Formula & Symmetry & Case & Method & Remark & Magnetic moment [μB/atom] \\
\hline
orthorhombic barium nickel fluoride (BaNiF4) & Cmc21 & - & r²SCAN & - & 0.3 \\
tetragonal PdNi3(110) surface & P4/mmm & 5.5 Å film & BLYP+SOC & - & 0.6 \\
orthorhombic Fe3N2(001) surface & Pnma & 11.0 Å film & r²SCAN & - & 1.7 \\
monoclinic LaNiO3 & C2/c & - & r²SCAN & doubtful & 0.2 \\
TaCo2Ni & - & slab model of the (100) surface, about 9 Å thick, with Cu for the outermost Co & GGA-PBEsol & - & 0.1 \\
Cs2NaCrF6 & Fm-3m & (110) surface, 9.2 Å film & r2SCAN+rVV10 & - & 0.3 \\
monoclinic RuInO4(010) surface & P2/c & 11.4 Å film & GGA-PBEsol & not the ground state; doubtful: two programs disagree under PBEsol & 0.4 \\
Ta2RuFe3 & P63/mmc & - & HSE & - & 1.5 \\
NiAgCu3 & R3m & (11-20) surface, 5.2 Å film & r²SCAN & - & 0.1 \\
europium orthovanadate (EuVO4) & - & slab model of the (001) surface, about 11 Å thick & HSE & - & 1.0 \\
FeCoSb4 & P2/m & (110) surface, 5.6 Å film & GGA-PBEsol & - & 0.0 \\
monoclinic Pd3Ni7(100) surface & C2/m & 6.4 Å film & r²SCAN & - & 0.7 \\
Fe5Al4Si & P4/mmm & - & PBEsol+SOC & - & 0.2 \\
monoclinic potassium hexabromoosmate (K2OsBr6) & C2/m & (110) surface, 11.7 Å film & mBEEF & - & 0.2 \\
Co4Ni & Immm & - & GGA-PBEsol & - & 1.4 \\
monoclinic iron(II) tantalate (FeTa2O6) & C2/m & - & r2SCAN+rVV10 & - & 0.4 \\